Task: estimate the DFT (r2SCAN) result for Ag2 Au2 Pd5 [P-1].
Answer: imaginary part of the interband dielectric function at 0.5 eV 73, imaginary part of the interband dielectric function at 0.75 eV 50, imaginary part of the interband dielectric function at 1 eV 38, imaginary part of the interband dielectric function at 1.25 eV 29, imaginary part of the interband dielectric function at 1.5 eV 24 and imaginary part of the interband dielectric function at 2 eV 17

Q: What does DFT (r2SCAN) give for MgTi3Ni4 [R-3m]?
A: The imaginary part of the interband dielectric function at 3 eV is 20 and the imaginary part of the interband dielectric function at 5 eV is 6.6.

Q: What does DFT (r2SCAN) give for Mg1 S3 Y2 [I4/mmm]?
A: The imaginary part of the interband dielectric function at 3 eV is 2.9 and the imaginary part of the interband dielectric function at 5 eV is 3.5.

Q: What does DFT (r2SCAN) give for Ga3 Mg2 Zn5 [Ibam]?
A: The imaginary part of the interband dielectric function at 0.5 eV is 54, the imaginary part of the interband dielectric function at 0.75 eV is 30, the imaginary part of the interband dielectric function at 1 eV is 23, the imaginary part of the interband dielectric function at 1.25 eV is 18, the imaginary part of the interband dielectric function at 1.5 eV is 30 and the imaginary part of the interband dielectric function at 2 eV is 33.

Q: What does DFT (r2SCAN) give for Sc2PdZn3 [Fmmm]?
A: The imaginary part of the interband dielectric function at 3 eV is 8.3 and the imaginary part of the interband dielectric function at 5 eV is 9.1.

Task: estimate the DFT (r2SCAN) result for Pd2 Rh1 Y4 [R-3m].
Answer: imaginary part of the interband dielectric function at 3 eV 6.9 and imaginary part of the interband dielectric function at 5 eV 9.7

Q: What does DFT (r2SCAN) give for Ge1 Mg2 Ru1 [P6_3/mmc]?
A: The imaginary part of the interband dielectric function at 3 eV is 8.4 and the imaginary part of the interband dielectric function at 5 eV is 8.0.

Task: estimate the DFT (r2SCAN) result for Fe4 Ge2 Ni1 [R-3m].
Answer: imaginary part of the interband dielectric function at 0.5 eV 30, imaginary part of the interband dielectric function at 0.75 eV 26, imaginary part of the interband dielectric function at 1 eV 30, imaginary part of the interband dielectric function at 1.25 eV 27, imaginary part of the interband dielectric function at 1.5 eV 24 and imaginary part of the interband dielectric function at 2 eV 17